First-principles data

PBEsol on HSE06 geometries predicts that B on Si's site next to interstitial Mn in diamond cubic Si in Fd-3m (charge 0, spin 2, about Cs symmetry, nucleus: Si with 4 Si at 2.35 to 2.36 Å, 4.8 Å from the atom with the most spin, mean of 2 alike) (remark: the isotropic part lacks core polarization) has an isotropic hyperfine interaction with the ²⁹Si nucleus of -3.65 MHz and a silicon-29 dipolar hyperfine coupling constant (A∥ − A_iso)/2 of -1.02 MHz.